DFT results

orthorhombic LiRhGeO4 (Imma) by Boltzmann equation in r2SCAN => relative coherence contribution to the lattice thermal conductivity at 300 K (BTE, r2SCAN) 1 %, average κL at 300 K (BTE, r2SCAN) 28.90 W/m-K, highest-to-lowest directional ratio of lattice thermal conductivity κl at 300 K obtained by solving the BTE with r2SCAN force constants 1.05, r2SCAN BTE phonon thermal conductivity κph in the direction of poorest heat conduction at 300 K 27.96 W/m-K, average frequency-normalised phonon linewidth at 300 K (Boltzmann transport, r2SCAN) 0.8 %, phonon thermal conductivity for 20 nm grains at 300 K calculated with r2SCAN 5.9 W/m-K
orthorhombic CdSeO3 (Pnma) by DFT (r2SCAN) => relative coherence contribution to the lattice thermal conductivity at 300 K (BTE, r2SCAN) 8 %, highest-to-lowest directional ratio of lattice thermal conductivity κl at 300 K obtained by solving the BTE with r2SCAN force constants 1.30, r2SCAN BTE phonon thermal conductivity κph in the direction of poorest heat conduction at 300 K 3.30 W/m-K, average frequency-normalised phonon linewidth at 300 K (Boltzmann transport, r2SCAN) 3.3 %, lattice thermal conductivity along the most conductive direction at 300 K (BTE, r2SCAN) 4.30 W/m-K, phonon mean free path at 50% cumulative lattice thermal conductivity at 300 K (BTE, r2SCAN) 16.5 nm
rhombohedral Mg2Pt3O8 (magnesium platinum oxide) (R-3m) by Boltzmann equation in r2SCAN => relative coherence contribution to the lattice thermal conductivity at 300 K (BTE, r2SCAN) 2 %, average κL at 300 K (BTE, r2SCAN) 21.36 W/m-K, highest-to-lowest directional ratio of lattice thermal conductivity κl at 300 K obtained by solving the BTE with r2SCAN force constants 2.24, r2SCAN BTE phonon thermal conductivity κph in the direction of poorest heat conduction at 300 K 11.69 W/m-K, average frequency-normalised phonon linewidth at 300 K (Boltzmann transport, r2SCAN) 1.4 %, phonon thermal conductivity for 20 nm grains at 300 K calculated with r2SCAN 5.6 W/m-K
layered LiNbO2 by DFT (r2SCAN) => relative coherence contribution to the lattice thermal conductivity at 300 K (BTE, r2SCAN) 1 %, highest-to-lowest directional ratio of lattice thermal conductivity κl at 300 K obtained by solving the BTE with r2SCAN force constants 5.21, r2SCAN BTE phonon thermal conductivity κph in the direction of poorest heat conduction at 300 K 5.30 W/m-K, average frequency-normalised phonon linewidth at 300 K (Boltzmann transport, r2SCAN) 1.5 %, lattice thermal conductivity along the most conductive direction at 300 K (BTE, r2SCAN) 27.63 W/m-K, phonon mean free path at 50% cumulative lattice thermal conductivity at 300 K (BTE, r2SCAN) 21.2 nm
CdGa2O4 spinel by Boltzmann equation in r2SCAN => relative coherence contribution to the lattice thermal conductivity at 300 K (BTE, r2SCAN) 6 %, orientationally averaged κ_lat at 300 K from r2SCAN 11.12 W/m-K, highest-to-lowest directional ratio of lattice thermal conductivity κl at 300 K obtained by solving the BTE with r2SCAN force constants 1.00, r2SCAN BTE phonon thermal conductivity κph in the direction of poorest heat conduction at 300 K 11.12 W/m-K, average frequency-normalised phonon linewidth at 300 K (Boltzmann transport, r2SCAN) 2.1 %
scheelite-type LiScF4 by Boltzmann equation in r2SCAN => relative coherence contribution to the lattice thermal conductivity at 300 K (BTE, r2SCAN) 17 %, orientationally averaged κ_lat at 300 K from r2SCAN 5.15 W/m-K, highest-to-lowest directional ratio of lattice thermal conductivity κl at 300 K obtained by solving the BTE with r2SCAN force constants 1.03, r2SCAN BTE phonon thermal conductivity κph in the direction of poorest heat conduction at 300 K 5.10 W/m-K, average frequency-normalised phonon linewidth at 300 K (Boltzmann transport, r2SCAN) 3.4 %
kappa-Na2Si2O5 by Boltzmann equation in r2SCAN => relative coherence contribution to the lattice thermal conductivity at 300 K (BTE, r2SCAN) 20 %, orientationally averaged κ_lat at 300 K from r2SCAN 3.11 W/m-K, highest-to-lowest directional ratio of lattice thermal conductivity κl at 300 K obtained by solving the BTE with r2SCAN force constants 2.85, r2SCAN BTE phonon thermal conductivity κph in the direction of poorest heat conduction at 300 K 1.60 W/m-K, mean relative phonon linewidth at 300 K (r2SCAN) 2.8 %
tetragonal LiLuF4 (lithium lutetium fluoride) (I41/a) by DFT (r2SCAN) => relative coherence contribution to the lattice thermal conductivity at 300 K (BTE, r2SCAN) 8 %, highest-to-lowest directional ratio of lattice thermal conductivity κl at 300 K obtained by solving the BTE with r2SCAN force constants 1.19, r2SCAN BTE phonon thermal conductivity κph in the direction of poorest heat conduction at 300 K 5.01 W/m-K, mean relative phonon linewidth at 300 K (r2SCAN) 2.3 %, lattice thermal conductivity along the most conductive direction at 300 K (BTE, r2SCAN) 5.95 W/m-K, phonon mean free path at 50% cumulative lattice thermal conductivity at 300 K (BTE, r2SCAN) 42.3 nm
RbSrBiO3 (P3) by Boltzmann equation in r2SCAN => relative coherence contribution to the lattice thermal conductivity at 300 K (BTE, r2SCAN) 14 %, orientationally averaged κ_lat at 300 K from r2SCAN 1.55 W/m-K, highest-to-lowest directional ratio of lattice thermal conductivity κl at 300 K obtained by solving the BTE with r2SCAN force constants 2.36, r2SCAN BTE phonon thermal conductivity κph in the direction of poorest heat conduction at 300 K 0.81 W/m-K, average frequency-normalised phonon linewidth at 300 K (Boltzmann transport, r2SCAN) 4.4 %
Cu3Ga3SiSe8 (P-4) by Boltzmann equation in r2SCAN => relative coherence contribution to the lattice thermal conductivity at 300 K (BTE, r2SCAN) 2 %, orientationally averaged κ_lat at 300 K from r2SCAN 6 W/m-K, highest-to-lowest directional ratio of lattice thermal conductivity κl at 300 K obtained by solving the BTE with r2SCAN force constants 1.13, r2SCAN BTE phonon thermal conductivity κph in the direction of poorest heat conduction at 300 K 5.72 W/m-K, average frequency-normalised phonon linewidth at 300 K (Boltzmann transport, r2SCAN) 1.6 %
trigonal La2O2Se (P-3m1), temperature: 300 by DFT (r2SCAN) => relative coherence contribution to the lattice thermal conductivity at 300 K (BTE, r2SCAN) 1 %, four-phonon contribution to the total scattering rate of heat-carrying phonons at 300 K (BTE, r2SCAN) 5 %
spinel CdRh2O4 by Boltzmann equation in r2SCAN => relative coherence contribution to the lattice thermal conductivity at 300 K (BTE, r2SCAN) 2 %, orientationally averaged κ_lat at 300 K from r2SCAN 25.2 W/m-K, highest-to-lowest directional ratio of lattice thermal conductivity κl at 300 K obtained by solving the BTE with r2SCAN force constants 1.00, r2SCAN BTE phonon thermal conductivity κph in the direction of poorest heat conduction at 300 K 25.18 W/m-K, average frequency-normalised phonon linewidth at 300 K (Boltzmann transport, r2SCAN) 0.5 %
Bi2SiO5 (Cmc21) by Boltzmann equation in r2SCAN => relative coherence contribution to the lattice thermal conductivity at 300 K (BTE, r2SCAN) 23 %, orientationally averaged κ_lat at 300 K from r2SCAN 1.93 W/m-K, highest-to-lowest directional ratio of lattice thermal conductivity κl at 300 K obtained by solving the BTE with r2SCAN force constants 3.02, r2SCAN BTE phonon thermal conductivity κph in the direction of poorest heat conduction at 300 K 1.04 W/m-K, average frequency-normalised phonon linewidth at 300 K (Boltzmann transport, r2SCAN) 4.2 %
monoclinic LiBaLuS3 (lithium barium lutetium sulfide) (C2/m) by Boltzmann equation in r2SCAN => relative coherence contribution to the lattice thermal conductivity at 300 K (BTE, r2SCAN) 8 %, orientationally averaged κ_lat at 300 K from r2SCAN 2.7 W/m-K, highest-to-lowest directional ratio of lattice thermal conductivity κl at 300 K obtained by solving the BTE with r2SCAN force constants 1.76, r2SCAN BTE phonon thermal conductivity κph in the direction of poorest heat conduction at 300 K 2.01 W/m-K, average frequency-normalised phonon linewidth at 300 K (Boltzmann transport, r2SCAN) 4.7 %
DyTaO4 (P2/c) by Boltzmann equation in r2SCAN => relative coherence contribution to the lattice thermal conductivity at 300 K (BTE, r2SCAN) 4 %, orientationally averaged κ_lat at 300 K from r2SCAN 7.07 W/m-K, highest-to-lowest directional ratio of lattice thermal conductivity κl at 300 K obtained by solving the BTE with r2SCAN force constants 1.75, r2SCAN BTE phonon thermal conductivity κph in the direction of poorest heat conduction at 300 K 5.07 W/m-K, mean relative phonon linewidth at 300 K (r2SCAN) 1.9 %